| Formula | Case | Functional | Electron affinity [eV] |
|---|---|---|---|
| shimazakiite-4O (Ca2B2O5) | (001) slab, top layer O, then Ca, from the bulk band edges | HSE | 0.57 |
| spinel MgCr2O4 | (110) slab, top layer a half-occupied layer of O, then a half-occupied layer of Cr, a half-occupied layer of O and MgCrO2, from the bulk band edges | HSE | 2.00 |